BaNi12B6 in R-3m, no. 166, O(i) defect by DFT (LDA) => binding energy of one added O atom 1.28 eV, volume that one added O atom takes up 8.1 Å³, change of the cell's net moment with one O atom added 0.00 μB
Ti2SiC MAX phase, O(i) defect by DFT (r2SCAN) (remark: sensitive to the k-mesh) => binding energy of one added O atom 2.88 eV
Zr2TiN in Immm, no. 71, O(i) defect by DFT (r2SCAN) => binding energy of one added O atom 5.52 eV, volume that one added O atom takes up 0.1 Å³, change of the cell's net moment with one O atom added 0.00 μB
Sc3TiN4 in Cmmm, no. 65, O(i) defect by DFT (r2SCAN) => binding energy of one added O atom -0.14 eV, volume that one added O atom takes up 13.1 Å³, change of the cell's net moment with one O atom added 0.00 μB
CaTi2Ir2 in I4/mmm, no. 139, O(i) defect by DFT (r2SCAN) => binding energy of one added O atom 3.28 eV, volume that one added O atom takes up 2.7 Å³, change of the cell's net moment with one O atom added 0.00 μB
Ti4MoGe3 in P6_322, no. 182, O(i) defect by DFT (r2SCAN) => binding energy of one added O atom 5.56 eV, volume that one added O atom takes up -3.6 Å³, change of the cell's net moment with one O atom added 0.00 μB
Ti3ZnN in Cmcm, no. 63, O(i) defect by DFT (r2SCAN) => binding energy of one added O atom 4.10 eV, volume that one added O atom takes up 6.5 Å³, change of the cell's net moment with one O atom added 0.00 μB
Ni9GaB8 in Cmcm, no. 63, O(i) defect by DFT (r2SCAN) => binding energy of one added O atom 0.15 eV, volume that one added O atom takes up 11.2 Å³, change of the cell's net moment with one O atom added 0.00 μB
Hf8N5 in P-4m2, no. 115, O(i) defect by DFT (r2SCAN) => binding energy of one added O atom 4.70 eV, volume that one added O atom takes up -0.3 Å³, change of the cell's net moment with one O atom added 0.00 μB
MnNi5 in Cmmm, no. 65, O(i) defect by DFT (r2SCAN) => binding energy of one added O atom 0.19 eV, volume that one added O atom takes up 10.5 Å³, change of the cell's net moment with one O atom added 1.11 μB
ZrGe2 in Cmcm, no. 63, O(i) defect by DFT (r2SCAN) (remark: sensitive to the k-mesh) => binding energy of one added O atom 1.28 eV
Ta3Al2C in P4132, interstitial O by DFT (r2SCAN) => binding energy of one added O atom 2.02 eV, volume that one added O atom takes up 7.6 Å³, change of the cell's net moment with one O atom added 0.00 μB
Ruddlesden-Popper Sr3Fe2O6, O(i) defect by r2SCAN+U (remark: may include the filling of a band) => binding energy of one added O atom 0.30 eV
Cu7Ge in Fm-3m, no. 225, O(i) defect by DFT-PBEsol (remark: sensitive to the k-mesh) => binding energy of one added O atom -0.23 eV
Ba2B2O5 in P2_1/c, no. 14, O(i) defect by DFT (r2SCAN) => binding energy of one added O atom -0.79 eV, volume that one added O atom takes up 8.0 Å³, change of the cell's net moment with one O atom added 0.00 μB
Ti5P3 in Pnma, no. 62, O(i) defect by DFT (r2SCAN) => binding energy of one added O atom 3.29 eV, volume that one added O atom takes up 10.9 Å³, change of the cell's net moment with one O atom added 0.00 μB
FeSb2O4 in P42/mbc, interstitial O by r2SCAN+U => binding energy of one added O atom 1.27 eV, volume that one added O atom takes up -11.1 Å³, change of the cell's net moment with one O atom added 2 μB, size of the change of volume on adding one O atom 11.06 Å³
Ba5Co4MnO14 in P2_1, no. 4, O(i) defect by r2SCAN+U => binding energy of one added O atom -0.43 eV, volume that one added O atom takes up 6.9 Å³, change of the cell's net moment with one O atom added 0.00 μB, size of the change of volume on adding one O atom 6.85 Å³
Zr4N3 in C2/m, no. 12, O(i) defect by DFT (r2SCAN) => binding energy of one added O atom 5.18 eV, volume that one added O atom takes up -0.6 Å³, change of the cell's net moment with one O atom added 0.00 μB
tetragonal PtO, O(i) defect by DFT-PBEsol => binding energy of one added O atom -1.04 eV, volume that one added O atom takes up 12.4 Å³, change of the cell's net moment with one O atom added 0.00 μB
Zr3InN in Cmcm, no. 63, O(i) defect by DFT (r2SCAN) => binding energy of one added O atom 4.42 eV, volume that one added O atom takes up 5.4 Å³, change of the cell's net moment with one O atom added 0.00 μB
La4Co3FeO12 in P-1, no. 2, O(i) defect by r2SCAN+U => binding energy of one added O atom -1.37 eV, volume that one added O atom takes up 10.9 Å³, change of the cell's net moment with one O atom added 0.00 μB, size of the change of volume on adding one O atom 10.95 Å³
Cr3Si-type Nb3Si, O(i) defect by DFT (r2SCAN) => binding energy of one added O atom 2.60 eV, volume that one added O atom takes up 12.3 Å³, change of the cell's net moment with one O atom added 0.00 μB
PtB in R-3m, no. 166, O(i) defect by DFT (r2SCAN) (remark: with the framework broken) => binding energy of one added O atom 0.53 eV
BaLa8CoSi6O26 in P3, interstitial O by r2SCAN+U => binding energy of one added O atom 0.10 eV, volume that one added O atom takes up 4.4 Å³, change of the cell's net moment with one O atom added 0.00 μB, size of the change of volume on adding one O atom 4.43 Å³
IrO3 in R-3c, no. 167, O(i) defect by DFT (r2SCAN) => binding energy of one added O atom -2.30 eV, volume that one added O atom takes up 15.7 Å³, change of the cell's net moment with one O atom added 0.47 μB